Compound & Symmetry & Case & Method & Remark & Result \\
\hline
C$_3$Hf$_2$OZr$_2$ & R$\bar{3}$m & pressurized to 15 GPa & r²SCAN & - & incompressibility 288 GPa \\
AlFeO$_4$ & I4$_1$md & - & HSE & - & volume per atom 8.9 Å³/atom \\
Co$_2$MnNi$_3$ & Amm2 & - & MEAM (force field) & without LO-TO splitting & top zone-centre optical mode 296 cm⁻¹ \\
cubic HfO$_3$Pb & - & - & r²SCAN & - & median of the energy distribution of optical transitions 6.643 eV \\
AlAsHf$_2$Ni$_2$ & I$\bar{4}$2d & [001] axis strained by +2%, remaining dimensions unchanged & r²SCAN & doubtful & hole effective mass m$_h$* harmonically averaged over directions 0.851 m_e \\
Br$_6$MgMn & P312 & - & TASK & - & magnetic moment per atom 0.38 μB per atom \\
C$_{16}$Co$_2$F$_{24}$Se$_8$ & P$\bar{1}$ & - & rVV10 & - & lowest optical-branch frequency at the BZ center (negative for an imaginary mode) -98.48 cm⁻¹ \\
CH$_3$Cl & Cmc2$_1$ & pressurized to 6 GPa & LDA & - & computed minimum direct energy gap 5.308 eV \\
As2STe2 & P2/m & - & r²SCAN+D3(BJ) & - & hole effective mass m$_h$* harmonically averaged over directions 0.295 m_e \\
AuFePd$_2$ & R$\bar{3}$m & - & GGA-PBEsol & - & orbital moment m$_{orb}$ of the most strongly magnetic element 0.080 μ_B \\
Cd$_3$HgSe$_2$Te$_2$ & Amm2 & - & PET-OMat-S (machine-learned potential) & - & lowest optical-branch frequency at the BZ center (negative for an imaginary mode) 20.38 cm⁻¹ \\
urea (CH4N2O) & P-421m & at 6 GPa & HSE06+D3 & - & lowest optical-branch frequency at the BZ center (negative for an imaginary mode) -61.97 cm⁻¹ \\
In$_2$SeTe & - & two-dimensional crystal & GGA-PBEsol & doubtful & conduction band minimum below the vacuum level 4.48 eV \\
Hf$_5$Ir$_4$Mo & P4/mmm & - & vdW-DF-cx & - & ΔE$_f$ -0.79 eV atom⁻¹ \\
BiTe & Fm$\bar{3}$m & - & HSE & - & mean magnitude of the group velocity on the Fermi surface 12.27 10⁵ m/s \\
PtSn$_2$Te$_8$W & P3m1 & - & rev-vdW-DF2 & - & electronic density of states near the Fermi level (within about 0.4 eV) 0.651 states/eV per atom \\
Hg$_3$Se$_4$Zn & Amm2 & - & SOGGA11 & - & incompressibility 37 GPa \\
CaPb$_2$Te$_3$ & Immm & uniaxial [010] strain of +1% & GGA-PBEsol & - & m$_e$* 0.15 m_e \\
Al$_2$MgO$_6$Si & R$\bar{3}$ & - & r²SCAN+rVV10 & - & hole effective mass m$_h$* harmonically averaged over directions 1.920 m_e \\
Al$_4$IrRh$_3$ & P4/mmm & pressurized to 10 GPa & vdW-DF-C09 & - & volume per atom 12.9 Å³/atom \\
Mo$_3$NbS$_7$Se & P3m1 & - & r²SCAN & doubtful: it includes the strain energy of another functional's geometry & ΔE$_f$ -1.01 eV atom⁻¹ \\
Nb8Pt & Fmmm & - & GFN1-xTB (tight binding) & - & polycrystalline shear modulus in the Voigt-Reuss-Hill approximation 44.46 GPa; VRH-averaged elastic modulus E 117.4 GPa; polycrystalline Poisson's ratio ν (Hill average) 0.320; isotropic aggregate V$_P$ 4.226 km/s; polycrystalline transverse sound velocity 2.172 km/s; Debye temperature from elastic constants 274.5 K \\
BrF$_6$Na & R$\bar{3}$m & - & LDA & - & C$_{44}$ -117.7 GPa \\
Co$_4$PtTi$_5$ & P4/mmm & - & EAM (force field) & doubtful: it relaxed to a cell whose proportions differ from the given one's by over 8% & volume per atom 14.6 Å³/atom \\